Calculated properties

Compound & Symmetry & System & Theory & Result \\
\hline
SrMg5In2 & Immm & Al substituting for In, 1 in 6 & BEEF-vdW & mean density of states in a window of roughly ±0.4 eV centred on EF 0.405 states/eV per atom \\
BiPd6Mn & #123 & neutral Pd vacancy (V_Pd) (next to 4 Bi and 8 Pd), 32-atom cell & r2SCAN+rVV10 & mean density of states in a window of roughly ±0.4 eV centred on EF 0.589 states/eV per atom; near-EF spin polarization -0.96 %; total spin moment ms of the cell 19.32 μ_B; maximum local spin moment 4.330 μ_B \\
Al6Ag6La & #12 & neutral interstitial B atom (B_i), 26-atom cell & HSE06 & mean density of states in a window of roughly ±0.4 eV centred on EF 0.238 states/eV per atom \\
GaMnTiC & #186 & neutral Ga self-interstitial (Ga_i), 32-atom cell & r2SCAN & mean density of states in a window of roughly ±0.4 eV centred on EF 0.517 states/eV per atom; near-EF spin polarization 16.04 %; maximum local spin moment 2.739 μ_B \\